Computed values

* HgGa4As4S (R3m), (11-20) surface, 8.0 Å film: HSE conduction band minimum below the vacuum level 3.6 eV
* Rb2CuAuCl6 (I4/mmm), (100) surface, 7.0 Å film: DFT-LDA conduction band minimum below the vacuum level 5.1 eV
* Tl2HgSiSe4(100) slab (#121), 11.9 Å slab: DFT-LDA conduction band minimum below the vacuum level 4.6 eV
* K2NaCrH6(110) slab (#225), 11.4 Å slab: GAM conduction band minimum below the vacuum level 2.5 eV
* NaBeP(100) slab (#129), 11.2 Å slab: r2SCAN+D4 conduction band minimum below the vacuum level 2.0 eV
* MnSn4Te5(110) slab (#79), 6.9 Å slab: HSE12s (remark: not the ground state) conduction band minimum below the vacuum level 3.4 eV
* Li2O (P42/mnm), (001) surface, 18.4 Å film: DFT-LDA conduction band minimum below the vacuum level 2.0 eV
* ZnSi2O5 (Cmcm), (001) surface, 9.7 Å film: DFT-LDA conduction band minimum below the vacuum level 4.7 eV
* RbNaPb2As2 (P3m1), (11-20) surface, 10.7 Å film: HISS conduction band minimum below the vacuum level 3.0 eV
* Cs2Pb2STe2(010) slab (#12), 7.9 Å slab: HSE conduction band minimum below the vacuum level 2.1 eV
* Mo2S2SeTe (#8), nanosheet, number of layers: 1: HSE06+D3 (remark: doubtful) conduction band minimum below the vacuum level 4.1 eV
* Ga2Al2NP3(11-20) slab (#156), 7.3 Å slab: r²SCAN conduction band minimum below the vacuum level 3.7 eV